Computed values

Mg₂Co₃Ni₉P₇ (space group P6̄) by r2SCAN → maximum local moment m_max 1.31 μ_B, volume magnetization μ0M 0.00 T, abs(P(EF)) 0.00 %, energetic preference for ferromagnetism over the lowest-lying alternative ordering -48 meV per magnetic atom
Mn₄CoSb₄ (space group C2/m) by r2SCAN → calculated density 7.15 g cm⁻³, E_coh 3.23 eV per atom, Fermi-level density of states 0.306 per eV per atom
Ni₃Pd₂Au (001) (space group P1̄) by RPBE (remark: on the first side of (001), next to Au and Pd) → dissociative adsorption barrier of gas-phase CO (RPBE) 2.69 eV, RPBE energy barrier for CO dissociation from the molecularly adsorbed state 3.96 eV, DFT-RPBE transition state energy for dissociative chemisorption of CO 2.69 eV, DFT-RPBE energy of side-by-side CO dissociation products 2.41 eV
Rb₂K₄SeS₂ (0001) (space group P3̄m1) by HSE06, as a correction to r2SCAN (remark: about 0.4 eV more on a face of like energy) → ionisation energy (IE) of the most stable crystal face calculated with HSE06 3.36 eV, HSE06 electron affinity 0.36 eV
Y3RhSb3 (space group P3m1) by r2SCAN → shear modulus G 39 GPa, E 99 GPa
MgIn₂Se₄ (space group I4̄), As_Se by r2SCAN+rVV10, against HSE06's band edges → acceptor CTL w.r.t. VBM 1.37 eV, depth of the deepest CTL from the closest band edge 0.93 eV, acceptor-related emission peak energy 0.50 eV, defect capture barrier Eb (classical) 0.15 eV
RuNbO₄ (space group I4₁md) by r2SCAN (remark: the magnetic order is undecided) → maximum local moment m_max 0.59 μ_B, volume magnetization μ0M 0.17 T, abs(P(EF)) 100 %, energetic preference for ferromagnetism over the lowest-lying alternative ordering 4 meV per magnetic atom
BaSr₉Be₄Ti₂N₁₂ (space group P2₁/m) by r2SCAN → E_form -1.1 eV per atom
Pb₂As₂O₇ (space group C2/m) by G0W0 with spin-orbit coupling → computed band gap Eg 4.2 eV
Ba₄Al₆O₁₂(O₂) (space group Cmc2₁) by r2SCAN → calculated density 3.76 g cm⁻³, energy above the convex hull of competing phases 18 meV per atom, E_coh 6.05 eV per atom
CuP15 (space group P21/c), (011) surface by r2SCAN → γ_surf 0.1 J m-2
Th4TiN5 (space group Immm) by r2SCAN → smallest unscreened plasma frequency for any polarisation direction 2.51 eV, largest principal value of the plasma frequency tensor 4.05 eV, plasma energy along the a direction 4.05 eV, b-axis plasma energy ħω_p 3.82 eV, ωp (E ∥ c) 2.51 eV, r.m.s. velocity on the Fermi surface 4.17 10⁵ m/s
IrBi₂ (space group P2₁/c) by r2SCAN → shear modulus G 56 GPa, E 141 GPa
Rb₃NbTeS₃ (space group P1) by HSE06 → computed smallest direct band-gap energy Eg,dir 2.56 eV
Cs₂AgVS₄ (space group Fddd) by r2SCAN+rVV10 → magnetic moment per atom 0.0 μB/atom
Ba₃Ta₂O₈ (space group R3̄m) by HSE06 → computed smallest direct band-gap energy Eg,dir 6.11 eV
YSc₂Ge₆SbTe₁₂ (011̄) (space group P1̄) by r2SCAN → γ_surf 0.2 J m-2
BaCaFeCu₃As₄ (space group Cmmm) by r2SCAN → E_form -0.6 eV per atom
Sr7Nb2O12 (space group P2/c) by MS2 → E_form -2.9 eV per atom
CaAl₂ThO₆ (space group Pmma) by r2SCAN → calculated density 6.69 g cm⁻³, energy above the convex hull of competing phases 30 meV per atom, E_coh 6.78 eV per atom
Sc5SbSe5 (space group C2/m) by r2SCAN → shear modulus G 46 GPa, E 113 GPa
AlOF (space group Pnma) by r2SCAN+rVV10 → E_form -3.5 eV per atom
TiMo₂Au (space group P4₂/mmc) by r2SCAN → magnetic moment per atom 0.0 μB/atom
ZnGeWO₆ (0001) (space group P312) by r2SCAN → VBM depth below vacuum 7.6 eV
CsTeO₂F (space group P2₁/c) by r2SCAN+rVV10 → average volume per atom 21 Å3/atom
CdIn₂SnN₄ (space group Pmn2₁) by r2SCAN+rVV10 → magnetic moment per atom 0.0 μB/atom
ScTi₃Sn₇SbO₁₆ (space group P1) by r2SCAN → bulk modulus 66 GPa
La₆Ac₂O₁₀NF (space group Pm) by r2SCAN → computed band gap Eg 3.0 eV
ordered AlAs₀.₅P₀.₅ (space group P4̄m2) by r2SCAN → magnetic moment per atom 0.0 μB/atom
ordered In₀.₂₅Al₀.₇₅Sb (space group P4̄m2) by r2SCAN+rVV10 → calculated density 4.65 g cm⁻³, E_coh 3.35 eV per atom
LaAg35 (space group P-6m2), (10-11) surface by LDA → γ_surf 1.2 J m-2
NaHf₈Cu₄Si₈As₄Te₂Se₂Cl (space group I4/mmm) by r2SCAN+rVV10 → E_form -0.8 eV per atom